Computed values

Q: What does HSE12s give for tetragonal PtAl4Ga in #123?
A: The lowest optical phonon at the zone centre (negative if imaginary) is 112.8 cm⁻¹.

Q: What does DFT (PBEsol) give for rhombohedral CdMg2S2Se in #160 (at 2 GPa)?
A: The lowest optical phonon at the zone centre (negative if imaginary) is 38.99 cm⁻¹.

When unstrained ZrO2 (cubic, Fm-3m) is measured, the refractive index is 2.15 (single crystal, at 589 nm). When unstrained ZrO2 (phase not stated) is measured, the electronic permittivity is 4.8 (from refractive index squared).
Task: estimate the r2SCAN meta-GGA result for ZrO2 in C2/m (on the lattice of SnO2).
Answer: lowest optical phonon at the zone centre (negative if imaginary) 90.95 cm⁻¹, mean electronic relative permittivity 3.992 and long-wavelength refractive index (mean over directions) 1.998

Task: estimate the r2SCAN meta-GGA result for trigonal Ca3Se2Te in #164 (at 2 GPa).
Answer: lowest optical phonon at the zone centre (negative if imaginary) 88.54 cm⁻¹, mean lattice thermal conductivity at 300 K 8.707 W/(m K), lattice thermal conductivity across the c axis at 300 K 8.608 W/(m K), lattice thermal conductivity along the c axis at 300 K 8.905 W/(m K) and mean lattice thermal conductivity at 300 K with a single isotope of each element 9.199 W/(m K)

Q: What does r2SCAN meta-GGA give for Ti5Al2 in C2/m (at 6 GPa)?
A: The lowest optical phonon at the zone centre (negative if imaginary) is 169.1 cm⁻¹.

Q: What does HSE06 hybrid DFT give for cubic Ni2In in #227 (using the Cu2In cell parameters) (remark: doubtful: the run may have ended in a false, metastable or unconverged electronic or spin state)?
A: The lowest optical phonon at the zone centre (negative if imaginary) is 110.3 cm⁻¹.

Task: estimate the HSE06 hybrid DFT result for tetragonal Ag2InGaTe4 in #82 (at 2 GPa).
Answer: lowest optical phonon at the zone centre (negative if imaginary) 27.40 cm⁻¹

Q: What does DFT-LDA give for monoclinic H4SnN2F2 in #12?
A: The lowest optical phonon at the zone centre (negative if imaginary) is 105.0 cm⁻¹.